{"formula": "N on Si's site with added H near the interface of SiO2 on Si(001) (model 3)", "case": "0.8 Å into the amorphous SiO2 from interface 1", "xc": "TASK", "remark": "one site in one model; one charge is only metastable; the passivant doesn't stay bonded at the defect; its depth differs with its charge; the same calculation in HSE06 missed its lab check", "E_t − E_v (+2/+1), Si [eV]": -0.11, "E_t − E_v (+2/0), Si [eV]": -0.95, "E_t − E_v (+1/0), Si [eV]": -1.79}
{"formula": "isolated slab with 6 metal-atom layers built from bulk P42/nmc ZrO2 in the (101) orientation", "case": "indexed on a 3.6 × 3.6 × 5.2 Å cell, with 2 H2O taken up on each face per 45 Å² cell", "xc": "PBEsol on r2SCAN+rVV10 geometries", "remark": "not checked against measurements", "E_form from bulk monoclinic P21/c and free molecular H2O at 0 K [meV per cation]": 149.4, "energy of the parent bulk crystal relative to the bulk monoclinic (P21/c) phase [meV per cation]": 78.7}
{"formula": "Ge interstitial in a-Si2N2O", "case": "charge +2, mean over cells' lowest sites", "xc": "DFT (r2SCAN)", "remark": "this method missed its lab check; a learned potential made the glass; the guest binds to a flaw of the glass in some cells", "nearest-neighbour distance from Ge [angstrom]": 1.91}
{"formula": "β-gallium oxide", "case": "Sr_Ga defect, on the Ga site with 6 O neighbours at a mean 2.00 Å, net spin 1 μB at charge 0 and 0 μB at charge -1", "xc": "DFT (r2SCAN)", "remark": "the same atoms are lower as another defect; such energies were too low in their lab check", "E_em^vert (e⁻ capture, initial q = 0) [eV]": 1.72}
{"formula": "Q³ α-cristobalite SiO2(101) surface (4.9 SiOH nm⁻²)", "case": "band of the skeletal bend at C bonded to three C and Ru (mixed with the skeletal bend at Ru bonded to five C and two O; the 4th highest in wavenumber of 4 such; one mode per cell) at the reacting site after the step O-H* + Ru(EtCp)(dmpd) → O-Ru(dmpd)* + EtCpH (dmpd = 2,4-dimethylpentadienyl), 1.6 nm² cell", "xc": "rev-vdW-DF2", "remark": "such values missed their lab check in r2SCAN+rVV10; the product may have lower forms", "harmonic frequency [cm-1]": 423}
{"formula": "indium phosphide", "case": "Os_In defect, net spin 0 μB at charge +1 and 1 μB at charge 0", "xc": "hybrid DFT (HSE06)", "transition level ε(+1/0) measured from the VBM [eV]": 1.01, "donor ionization energy (+1/0) [eV]": 0.34}
{"formula": "gallium phosphide", "case": "V_P defect, net spin 1 μB at charge -2 and 0 μB at charge -3", "xc": "DD-r2SCAN", "remark": "one charge is never the lowest (negative U); the same atoms are lower as another defect", "transition level ε(-2/-3) measured from the VBM [eV]": 2.07, "transition level ε(-2/-3) measured down from the CBM [eV]": 0.28}
{"formula": "bare TiN(100)", "case": "surface Ti atom (bonded to 5 N, and to Cl of the adsorbate; level with the adsorbate-free surface's top heavy atom; one of 4 alike) beside intact adsorbed SnCl4, coverage 0.86 per nm²", "xc": "r2SCAN+rVV10", "minimum Ti–N bond length [angstrom]": 2.10, "longest Ti–N bond length [angstrom]": 2.13, "interatomic distance of the Ti-Cl bond (substrate to adsorbate) [angstrom]": 2.51}
{"formula": "the reaction NiCl2* → NiCl* + Cl* on Ni/Si-terminated NiSi(010) (axes b < a < c)", "xc": "harmonic transition-state theory on RPBE//rev-vdW-DF2", "remark": "the saddle has no imaginary mode on a rigid slab; it probably has a faster way to split", "log₁₀ of the forward rate constant k_f (s⁻¹) at 200 °C": 12.0, "log₁₀ of the forward rate constant k_f (s⁻¹) at 300 °C": 12.1, "log₁₀ of the forward rate constant k_f (s⁻¹) at 400 °C": 12.1, "log10 of the site-normalized backward rate constant in s⁻¹ at unit coverages, 300 °C": 7.6, "log10 of the reactive sticking coefficient at 300 °C": 0.0}
{"formula": "AlMe2(OiPr) adsorbed on GaN(0001), with NH2 on three in four of the top Ga atoms and NH3 on the rest", "case": "coverage 0.95 per nm², intact", "xc": "HSE06-D3//r2SCAN+rVV10", "remark": "not checked against measurements; the slab has an unscreened polarization field; counts from the monomer, though the vapour can be largely dimers", "adsorption energy, negative when adsorption is favourable [eV]": -1.60}
{"formula": "gas-phase silylation TaH3Cp2 + SiH4 → TaH3(SiH3)Cp + CpH", "xc": "transition-state theory with Eckart tunneling on ωB97M-V//ωB97X-D3(BJ)", "remark": "not checked against measurements", "log10(k_∞/cm³ molecule⁻¹ s⁻¹) at 100 °C": -43.4, "log10(k_∞/cm³ molecule⁻¹ s⁻¹) at 200 °C": -36.9, "log10(k_∞/cm³ molecule⁻¹ s⁻¹) at 300 °C": -32.8, "log10(k_∞/cm³ molecule⁻¹ s⁻¹) at 400 °C": -29.9}
{"formula": "aqueous-phase Si–N bond breaking by HF in silicon nitride modeled by the Si(NH2)2(OH)-NHSiH3 cluster", "case": "no further explicit waters, etchant at 1 mol/L, an alternative to the lowest path found, associative path", "xc": "r2SCAN-D4/SMD//B3LYP-D4", "remark": "this method missed its lab check; ωB97M-V's Si-N barriers are far below those from measured etch rates", "Gibbs free energy of activation ΔG‡ at 25 °C for the greatest climb from the reactants or any previously reached minimum [kJ mol⁻¹]": 122.9}